Calculated properties

Compound, System, Theory, Remark, Tilt of the tails from the surface normal [degrees]
bare (110)-oriented molybdenum surface, "ordered monolayer of the thiol C12H26S (R-SH → RS* + ½ H2, R = dodecyl), coverage 4.77 molecules nm⁻², 1 per surface cell", rev-vdW-DF2, this kind of calculation missed its lab check; such tilts were far too large, 34